First-principles data

rhombohedral BaCaPH (R3m, no. 160) by r²SCAN+rVV10 => energy of formation -0.95 eV per atom
rhombohedral Sc3B4Se (R-3m, no. 166) by GGA-PBEsol => energy of formation -1.00 eV per atom
orthorhombic ZnGa2GeN4 (Cmc21, no. 36) by r²SCAN => energy of formation -0.48 eV per atom
trigonal CdAlAsTe (P3m1, no. 156) by HSE => energy of formation -0.48 eV per atom
hexagonal GaSi4As (P63mc, no. 186) by r²SCAN+rVV10 => energy of formation -0.11 eV per atom
TiNb4O5 (P4/m) by r²SCAN+U => energy of formation -2.36 eV per atom
monoclinic ordered Sr0.5Ca0.5B6O4N4 (Pc, no. 7) by HSE => energy of formation -2.01 eV per atom
cubic Sc6Zr2CN6 (Fm-3m, no. 225) by r²SCAN => energy of formation -1.84 eV per atom
hexagonal ScZr2N3 (P63mc, no. 186) by GGA-PBEsol => energy of formation -2.01 eV per atom
LiN2 (R-3m) by vdW-DF3-opt2 => energy of formation -0.39 eV per atom
Cd2SnGe2Te3Se2 (P3m1) by r²SCAN => energy of formation -0.33 eV per atom
cubic MgCoCr4O8 (F-43m, no. 216) by r²SCAN+U => energy of formation -2.38 eV per atom